First-principles data

Crystal; Symmetry; System; Method; Remark; ΔEf [eV]
monoclinic Al₆Cu₂AgNi; Cm; neutral V_{Al} (site 5 of 6), vs. pure elements, 30 atoms/cell; HSE; doubtful: it includes the strain energy of another functional's geometry; 0.70
monoclinic Zn₃NaKO₄; Cm; neutral Na_{Zn} (site 2 of 3), vs. pure elements, 27 atoms/cell; LAK; doubtful: it includes the strain energy of another functional's geometry; 1.55
TiMn12; C2/m; neutral Mn vacancy (14-fold site), 26-atom cell, Ti-rich; GGA-PBEsol; -; 2.90
cubic ordered Ta₀.₂₅Nb₀.₇₅C; Pm3̄m; neutral V_{Nb}, vs. pure elements, 32 atoms/cell; LDA; doubtful: it includes the strain energy of another functional's geometry; 5.47
Al4NP3; Amm2; neutral N vacancy, 32-atom cell, from the pure elements; r²SCAN; -; 3.75
monoclinic GaZn₈Mg₃; Cm; neutral V_{Mg} (next to 1 Ga, 3 Mg and 12 Zn), vs. pure elements, 36 atoms/cell; HSE; doubtful: it includes the strain energy of another functional's geometry; 0.91
gunningite (H₂ZnSO₅); -; neutral V_{S}, vs. pure elements, 36 atoms/cell; HSE; doubtful: it includes the strain energy of another functional's geometry; 14.83
Zn2SeTe; R3m; neutral Te vacancy (site 1 of 4), 48-atom cell, from the pure elements; optB88-vdW; doubtful: it includes the strain energy of another functional's geometry; 2.60
rhombohedral AgBa₂O₆I; R3̄; neutral V_{Ag}, vs. pure elements, 40 atoms/cell; r²SCAN; -; 0.74
ordered SnTe₀.₂₅S₁.₇₅; -; neutral V_{Sn} (next to 6 S) in a sheet, vs. pure elements, 36 atoms/cell; AM05; doubtful: it includes the strain energy of another functional's geometry; 3.64
monoclinic ordered Hg₀.₈₇₅Zn₀.₁₂₅Se₀.₃₇₅Te₀.₆₂₅; Cm; neutral V_{Hg} (site 2 of 7), vs. pure elements, 48 atoms/cell; PET-MAD-S 1.6 (machine-learned potential); -; 1.82
NbFe2; Fd-3m; neutral Nb vacancy, 24-atom cell, Fe-rich; GGA-PBEsol; -; 2.46